When a ferroelectric Pca2_1 Hf0.5Zr0.5O2(001) film sandwiched between Ti-terminated TiN(111) electrodes under short-circuit conditions (ordered-alloy film 8 cation planes thick, rock-salt TiN strained to match it, abrupt single-domain model, polarization from the cubic fluorite reference, top interface with W taking the metal sites of the electrode's first plane, P pointing away from the top interface) is calculated with PBEsol on r²SCAN+rVV10 geometries (remark: the same calculation in HSE06 missed its lab check; the film became distorted at an interface), the n-type Schottky barrier with polarisation pointing away from the interface is 1.12 eV, the φ_Bn at the interface where P points from the film into the electrode is 0.30 eV, the Φ_p (P pointing away from the interface) is 2.88 eV and the Φ_p (P pointing toward the interface) is 3.70 eV.
We ran HSE06 band edges on the r²SCAN+rVV10 line-up on a shorted capacitor of tetragonal (P4mm) PbZr0.5Ti0.5O3 (001) between Au(001) electrodes (17 cation planes thick, ending in PbO, ordered alloy, fcc Au strained to fit the film, abrupt single-domain model) (remark: this method missed its lab check) and found that its n-type Schottky barrier with polarisation pointing away from the interface is 2.48 eV, its φ_Bn at the interface where P points from the film into the electrode is 1.31 eV, its Φ_p (P pointing away from the interface) is 1.07 eV and its Φ_p (P pointing toward the interface) is 2.24 eV.
When a hexagonal wurtzite ZnO(0001) slab between the Hf-terminated (111) surfaces of two HfN electrodes shorted together (single-domain film of 8 cation layers, rocksalt HfN strained to the film lattice) is calculated with RPBE on r²SCAN+rVV10 geometries (remark: the same calculation in HSE06 missed its lab check; an interface reacted; sensitive to the k-mesh; a band edge is near the Fermi level in r2SCAN+rVV10, so carriers may spill into the film), the n-type Schottky barrier with polarisation pointing away from the interface is -0.23 eV, the φ_Bn at the interface where P points from the film into the electrode is -0.41 eV, the Φ_p (P pointing away from the interface) is 1.14 eV and the Φ_p (P pointing toward the interface) is 1.32 eV.
When the short-circuited Mo(110)/Pca2_1-Hf0.5Zr0.5O2(001)/Mo(110) heterostructure (film of 8 cation layers, cation-ordered alloy, lattice-matched bcc Mo, sharp interfaces and one domain, cubic fluorite as the P = 0 reference, first metal plane of the top electrode made of Ta, P up, toward the top interface) is calculated with r²SCAN+rVV10 (remark: the same calculation in HSE06 missed its lab check), the n-type Schottky barrier with polarisation pointing away from the interface is 1.56 eV, the φ_Bn at the interface where P points from the film into the electrode is 1.21 eV, the Φ_p (P pointing away from the interface) is 3.06 eV and the Φ_p (P pointing toward the interface) is 3.41 eV.
When the short-circuited Mo(110)/Pca2_1-ZrO2(001)/Mo(110) heterostructure (8 cation planes thick, bcc Mo strained to fit the film, abrupt single-domain model, polarization counted from cubic fluorite, with 1/2 F added for each outermost cation at its top interface, polarized away from the top interface) is calculated with RPBE on r²SCAN+rVV10 geometries (remark: the same calculation in HSE06 missed its lab check), the n-type Schottky barrier with polarisation pointing away from the interface is 1.27 eV, the φ_Bn at the interface where P points from the film into the electrode is 1.24 eV, the Φ_p (P pointing away from the interface) is 2.69 eV and the Φ_p (P pointing toward the interface) is 2.71 eV.
When a ferroelectric Pca2_1 Hf0.5Zr0.5O2(001) film sandwiched between Ta-terminated TaN(111) electrodes under short-circuit conditions (abrupt-interface monodomain model, ordered alloy 8 cation planes thick, TaN (rock salt) epitaxially strained to the film, P vs. cubic fluorite, added N coverage of 1/2 per outermost cation at the upper interface, P toward the upper interface) is calculated with spin-polarized r²SCAN+rVV10 on geometries relaxed without spin (remark: the same calculation in HSE06 missed its lab check; an electrode reconstructed; the film became distorted at an interface), the n-type Schottky barrier with polarisation pointing away from the interface is 1.04 eV, the φ_Bn at the interface where P points from the film into the electrode is 0.99 eV, the Φ_p (P pointing away from the interface) is 3.55 eV and the Φ_p (P pointing toward the interface) is 3.60 eV.
We ran r²SCAN+rVV10 on a shorted capacitor of polar (Pca21) ZrO2 (001) between W(110) electrodes (8 cation planes thick, bcc W strained to fit the film, abrupt single-domain model, polarization counted from cubic fluorite, with 1/2 O removed for each outermost cation at its top interface, polarized away from the top interface) (remark: the same calculation in HSE06 missed its lab check) and found that its n-type Schottky barrier with polarisation pointing away from the interface is 1.38 eV, its φ_Bn at the interface where P points from the film into the electrode is 1.90 eV, its Φ_p (P pointing away from the interface) is 3.03 eV and its Φ_p (P pointing toward the interface) is 2.52 eV.
We ran HSE06 band edges on the r²SCAN+rVV10 line-up on the Al(001)/P4mm-BaTiO3(001)/Al(001) junction in short circuit (16 cation planes thick, ending in TiO2 below and BaO above, fcc Al strained to fit the film, started as one domain, polarized toward the top interface, polarity named as it started) (remark: this method missed its lab check; the film split into two opposed domains, so its polarization and field are only means; an electrode reconstructed; carriers spilled into the film in r2SCAN+rVV10, so barriers and fields reflect a pinned band edge, not the interface; rough, as the potential in the film isn't linear) and found that its n-type Schottky barrier with polarisation pointing away from the interface is 0.19 eV, its φ_Bn at the interface where P points from the film into the electrode is -0.19 eV, its Φ_p (P pointing away from the interface) is 3.06 eV and its Φ_p (P pointing toward the interface) is 3.44 eV.
When a ferroelectric Pca2_1 Hf0.5Zr0.5O2(001) film sandwiched between O-terminated IrO2(100) electrodes under short-circuit conditions (8 cation planes thick, ordered alloy, rutile IrO2 strained to fit the film, abrupt single-domain model, polarization counted from cubic fluorite, with 1 O removed for each outermost cation at its top interface, polarized away from the top interface) is calculated with LDA on r²SCAN+rVV10 geometries (remark: the same calculation in HSE06 missed its lab check; an electrode reconstructed), the n-type Schottky barrier with polarisation pointing away from the interface is 1.97 eV, the φ_Bn at the interface where P points from the film into the electrode is 1.10 eV, the Φ_p (P pointing away from the interface) is 1.99 eV and the Φ_p (P pointing toward the interface) is 2.85 eV.
When a polar Pca2_1 Hf0.5Zr0.5O2(001) slab between two RuAl(110) electrodes held at the same potential (8 cation planes thick, ordered alloy, CsCl-type RuAl strained to fit the film, abrupt single-domain model, polarization counted from cubic fluorite, with 1/2 O removed and 1/2 F added for each outermost cation at its top interface, polarized toward the top interface) is calculated with PBEsol on r²SCAN+rVV10 geometries (remark: the same calculation in HSE06 missed its lab check), the n-type Schottky barrier with polarisation pointing away from the interface is 1.43 eV, the φ_Bn at the interface where P points from the film into the electrode is 1.96 eV, the Φ_p (P pointing away from the interface) is 2.62 eV and the Φ_p (P pointing toward the interface) is 2.09 eV.
When the short-circuited W(110)/Pca2_1-Hf0.5Zr0.5O2(001)/W(110) heterostructure (film of 8 cation layers, cation-ordered alloy, lattice-matched bcc W, sharp interfaces and one domain, cubic fluorite as the P = 0 reference, first metal plane of the top electrode made of Ta, P up, toward the top interface) is calculated with RPBE on r²SCAN+rVV10 geometries (remark: the same calculation in HSE06 missed its lab check), the n-type Schottky barrier with polarisation pointing away from the interface is 1.34 eV, the φ_Bn at the interface where P points from the film into the electrode is 1.26 eV, the Φ_p (P pointing away from the interface) is 2.81 eV and the Φ_p (P pointing toward the interface) is 2.89 eV.
When a shorted capacitor of wurtzite Al0.67Sc0.33N (0001) between Mo(110) electrodes (8 cation planes thick, ordered alloy with zigzag chains of the rarer cation, bcc Mo strained to fit the film, abrupt single-domain model, with Nb in place of the metal of the electrode's first plane at its top interface, polarized away from the top interface) is calculated with PBEsol with a finer k-mesh on r²SCAN+rVV10 geometries (remark: the same calculation in HSE06 missed its lab check), the n-type Schottky barrier with polarisation pointing away from the interface is 0.49 eV, the φ_Bn at the interface where P points from the film into the electrode is 1.19 eV, the Φ_p (P pointing away from the interface) is 2.38 eV and the Φ_p (P pointing toward the interface) is 1.69 eV.
We ran r²SCAN+rVV10 on a shorted capacitor of wurtzite Al0.86Sc0.14N (0001) between Rh(111) electrodes (8 cation planes thick, ordered alloy with zigzag chains of the rarer cation, fcc Rh strained to fit the film, abrupt single-domain model) (remark: the same calculation in HSE06 missed its lab check) and found that its n-type Schottky barrier with polarisation pointing away from the interface is 2.25 eV, its φ_Bn at the interface where P points from the film into the electrode is 2.33 eV, its Φ_p (P pointing away from the interface) is 1.64 eV and its Φ_p (P pointing toward the interface) is 1.55 eV.
We ran spin-polarized r²SCAN+rVV10 on geometries relaxed without spin on a shorted capacitor of tetragonal (P4mm) PbZr0.5Ti0.5O3 (001) between Cr(001) electrodes (16 cation planes thick, ending in (Zr,Ti)O2 below and PbO above, ordered alloy, bcc Cr strained to fit the film, abrupt single-domain model, polarized away from the top interface) (remark: the same calculation in HSE06 missed its lab check; sensitive to spin; carriers spilled into the film in r2SCAN+rVV10, so barriers and fields reflect a pinned band edge, not the interface; electrons in the film probably pin an interface's barrier) and found that its n-type Schottky barrier with polarisation pointing away from the interface is 0.23 eV, its φ_Bn at the interface where P points from the film into the electrode is -0.12 eV, its Φ_p (P pointing away from the interface) is 2.57 eV and its Φ_p (P pointing toward the interface) is 2.92 eV.
When the short-circuited Ag(111)/Pca2_1-Hf0.5Zr0.5O2(001)/Ag(111) heterostructure (8 cation layers thick, ordered alloy, fcc Ag strained to match the film, abrupt interfaces, single domain, polarization relative to cubic fluorite) is calculated with RPBE on r²SCAN+rVV10 geometries (remark: the same calculation in HSE06 missed its lab check), the φ_Bn at the interface where P points from the film into the electrode is 2.07 eV and the Φ_p (P pointing toward the interface) is 2.09 eV.
When a short-circuited capacitor of (001)-oriented monoclinic Hf0.5Zr0.5O2 (space group P21/c) with (110)-oriented iridium electrodes (8 cation planes thick, ordered alloy, clamped to the polar phase's lattice, twofold axis a along the polar phase's long axis, fcc Ir strained to fit the film, abrupt single-domain model) is calculated with RPBE on r²SCAN+rVV10 geometries (remark: the same calculation in HSE06 missed its lab check), the mean electron SBH of the two contacts is 1.87 eV and the p-type SBH (average of both contacts) is 2.09 eV.